Calculated properties

## PbGe2Br6, neutral Br vacancy (next to 2 Ge and 1 Pb) in a sheet, periodic cell with 27 atoms
DFT-HSE06 results
electron affinity: 4.47 eV

## Zr2N2O (space group I4/mmm), (101) surface, 7.5 Å film
DFT-HSE06 results
electron affinity: 2.18 eV

## Ba3IrO6, (010) film, about 12 Å thick (on the ordered crystal's own axes), with Se for the outermost O
DFT-HSE06 results
remark: doubtful
electron affinity: 4.42 eV

## TiHfS2Se2 (space group Pm, No. 6), isolated sheet, layer count 2
DFT-r2SCAN results
electron affinity: 5.62 eV

## AuSbS2 (space group P-1, No. 2), (001) face, 11.9 Å thin film
DFT-r2SCAN results
electron affinity: 4.45 eV

## Sr3AsSb (space group Pmmn, No. 59), (100) face, 4.7 Å thin film
DFT-r2SCAN results
electron affinity: 2.47 eV

## SrGe2P2 (space group R-3m), sheet, 2 layers
DFT-HSE06 results
electron affinity: 3.72 eV

## CdZn2O3 (space group I-4m2), (100) surface, 5.0 Å film
r²SCAN+D4 results
electron affinity: 4.50 eV

## ReSeTe (space group P-1, No. 2), isolated sheet, layer count 2
rVV10 results
electron affinity: 4.08 eV

## GaNaK2As2, (010) slab, ca. 7 Å thick, outermost potassium exchanged for cesium
DFT-PBEsol results
electron affinity: 1.03 eV

## TlCO2H, (001) slab, ca. 9 Å thick, outermost oxygen exchanged for sulfur
DFT-PBEsol results
electron affinity: 3.70 eV

## MoCu2Cl6, isolated sheet
DFT-HSE06 results
electron affinity: 6.08 eV